DFT results

The reaction [C7H17NO2Si]H* + Hf(NMe2)4 → [C7H17NO2Si]Hf(NMe2)3* + HNMe2 (Hf(NMe2)4 = tetrakis(dimethylamido)hafnium) at a full inhibitor layer of (3-aminopropyl)triethoxysilane (bound by APTES + H* → SiC7H18NO2* + C2H6O; 1.7 per nm²) on amorphous HfO2 surface with an OH density of 6.7 nm⁻² (A = 1.19 nm² per cell) was studied in r²SCAN+rVV10 (remark: not checked against measurements; one patch of a glass that a learned potential made), where its transition-state energy relative to the separated reactants equals -0.19 eV, its activation energy from the adsorbed state equals 0.73 eV, its reaction energy to the adsorbed products, relative to the separated reactants equals -0.75 eV and its net reaction energy with reactants and products at infinite separation equals -0.28 eV.